LDA predicts that trigonal BaIrRhO$_{6}$ (space group P312) (-0.5% uniaxial strain along [0001]) has a density of states within about 0.2 eV of the Fermi level of 0.662 states/eV per atom, an energy relative to the unstrained cell of 0.068 meV/atom and a uniaxial stress, positive in tension of -0.365 GPa.
r2SCAN gives cubic PdMn$_{7}$ (space group Fm$\bar{3}$m) (-1% biaxial strain in the (001) plane) (remark: doubtful) a density of states within about 0.2 eV of the Fermi level of 0.838 states/eV per atom, an energy relative to the unstrained cell of -0.567 meV/atom and a mean in-plane stress, positive in tension of 0.294 GPa.
r2SCAN predicts that trigonal PdNi$_{2}$InSb (space group P3m1) (at 10 GPa) has a density of states within about 0.2 eV of the Fermi level of 0.471 states/eV per atom.
LDA (VWN) gives monoclinic Pb$_{4}$Te$_{4}$SeS (space group P2/m) a density of states within about 0.2 eV of the Fermi level of 0.615 states/eV per atom.
vdW-DF gives hexagonal TaWPt$_{6}$ (space group P$\bar{6}$m2) a density of states within about 0.2 eV of the Fermi level of 0.467 states/eV per atom.
PBEsol predicts that MnP-type nickel monosilicide (+2% biaxial strain in the (100) plane) has a density of states within about 0.2 eV of the Fermi level of 0.265 states/eV per atom and a mean in-plane stress, positive in tension of 5.300 GPa.
HSE06 gives orthorhombic Cu$_{2}$Si (space group Immm) a density of states within about 0.2 eV of the Fermi level of 0.219 states/eV per atom and a mean Fermi velocity of 9.764 10⁵ m/s.
rev-vdW-DF2 predicts that monoclinic TiTaNb$_{2}$W$_{4}$ (space group C2/m) has a density of states within about 0.2 eV of the Fermi level of 0.994 states/eV per atom.
HSE06 gives rhombohedral Ga$_{2}$Al$_{3}$PN$_{4}$ (space group R3m) a density of states within about 0.2 eV of the Fermi level of 0.059 states/eV per atom.
LDA gives rutile vanadium(IV) oxide (space group P4$_{2}$/mnm) (at 4.5 GPa) a density of states within about 0.2 eV of the Fermi level of 0.540 states/eV per atom, a spin polarisation near the Fermi level of 58.14 % and a largest spin moment on one atom of 1.003 μB.
HISS gives orthorhombic LaIrRh (space group Imma) a density of states within about 0.2 eV of the Fermi level of 0.286 states/eV per atom.
mBEEF predicts that cubic LiMoOsGa (space group F$\bar{4}$3m) has a density of states within about 0.2 eV of the Fermi level of 0.100 states/eV per atom.
vdW-DF-cx gives tetragonal CdSnS$_{2}$ (space group P4/mmm) a density of states within about 0.2 eV of the Fermi level of 0.185 states/eV per atom and a mean Fermi velocity of 6.713 10⁵ m/s.
LAK predicts that orthorhombic W$_{2}$Mo (space group Cmcm) has a density of states within about 0.2 eV of the Fermi level of 0.401 states/eV per atom.
r2SCAN+rVV10 gives Rh2Co3Ni (space group C2/m) (+2% uniaxial strain along [001]) a density of states within about 0.2 eV of the Fermi level of 0.845 states/eV per atom, a spin polarisation near the Fermi level of -58.14 % and a largest spin moment on one atom of 2.095 μB.
LDA gives anti-CdI2-type dititanium monoxide (+2% uniaxial strain along [1-100], other dimensions held) a density of states within about 0.2 eV of the Fermi level of 0.365 states/eV per atom, a mean Fermi velocity of 3.713 10⁵ m/s, an energy relative to the unstrained cell of 5.227 meV/atom and a uniaxial stress, positive in tension of 6.990 GPa.
TM gives WC-type zirconium monotelluride a density of states within about 0.2 eV of the Fermi level of 0.143 states/eV per atom.
BEEF-vdW gives tetragonal MgZrZn (space group P4/nmm) a density of states within about 0.2 eV of the Fermi level of 0.591 states/eV per atom.
HSE06 gives cubic antiperovskite AuCa₃N a density of states within about 0.2 eV of the Fermi level of 0.438 states/eV per atom.
HISS+SOC gives tetragonal VPd$_{3}$Cu$_{2}$ (space group P4/mmm) a density of states within about 0.2 eV of the Fermi level of 0.390 states/eV per atom.
HSE06 gives orthorhombic EuScZn$_{4}$ (space group Pmmm) a density of states within about 0.2 eV of the Fermi level of 0.470 states/eV per atom, a spin polarisation near the Fermi level of 17.21 %, a shear modulus (Hill average) of 31.17 GPa, a Young's modulus (Hill average) of 77.49 GPa, a largest spin moment on one atom of 6.997 μB and a Poisson's ratio (Hill average) of 0.243.
PBEsol predicts that tetragonal RhCuGa$_{2}$ (space group I$\bar{4}$m2) has a density of states within about 0.2 eV of the Fermi level of 0.243 states/eV per atom, a mean Fermi velocity of 7.861 10⁵ m/s, a shear modulus (Hill average) of 55.73 GPa, a Young's modulus (Hill average) of 150.5 GPa, an elastic constant C11 of 227.1 GPa and an elastic constant C12 of 193.2 GPa.
MS-PBEl gives cubic Hf$_{2}$RuRh (space group Fm$\bar{3}$m) (on the lattice of Ti2RuRh) a density of states within about 0.2 eV of the Fermi level of 0.633 states/eV per atom and a mean Fermi velocity of 5.069 10⁵ m/s.
optB86b-vdW predicts that Mn2SnSe4 (space group Cmmm) has a density of states within about 0.2 eV of the Fermi level of 0.176 states/eV per atom and a largest spin moment on one atom of 4.129 μB.
BEEF-vdW predicts that rhombohedral zirconium(IV) telluride (space group R$\bar{3}$m) (+1% biaxial strain in the (0001) plane, other dimensions held) has a density of states within about 0.2 eV of the Fermi level of 0.279 states/eV per atom, a mean Fermi velocity of 3.953 10⁵ m/s, an energy relative to the unstrained cell of 0.946 meV/atom and a mean in-plane stress, positive in tension of 0.604 GPa.
r2SCAN predicts that tetragonal Au$_{5}$Pt$_{3}$ (space group P4/mmm) has a density of states within about 0.2 eV of the Fermi level of 0.463 states/eV per atom.
HSE06 gives monoclinic Ti$_{3}$CuAl$_{2}$ (space group Pm) a density of states within about 0.2 eV of the Fermi level of 0.390 states/eV per atom.
r2SCAN predicts that 1T-titanium(IV) telluride (space group P$\bar{3}$m1) (+0.5% uniaxial strain along [1-100]) has a density of states within about 0.2 eV of the Fermi level of 0.424 states/eV per atom and a mean Fermi velocity of 3.968 10⁵ m/s.
r2SCAN+SOC gives Ta3InB (space group Pm-3m) (on the lattice of Zr3InB) a density of states within about 0.2 eV of the Fermi level of 1.031 states/eV per atom.
r2SCAN gives tetragonal TiCoAl (space group I4mm) (-1.5% uniaxial strain along [001]) a density of states within about 0.2 eV of the Fermi level of 0.939 states/eV per atom, a mean Fermi velocity of 2.174 10⁵ m/s, a Drude plasma energy (mean over directions) of 3.338 eV, a Drude plasma energy (in the basal plane) of 3.238 eV, a Drude plasma energy (along c) of 3.529 eV and a resistivity times mean free path, ρλ (mean over directions) of 12.92 10⁻¹⁶ Ω m².
revTPSS gives HfMoSi (space group Ima2) a density of states within about 0.2 eV of the Fermi level of 0.544 states/eV per atom.
r2SCAN gives BaSrPt2Ge6 (space group Amm2) (-0.5% uniaxial strain along [001]) a density of states within about 0.2 eV of the Fermi level of 0.319 states/eV per atom.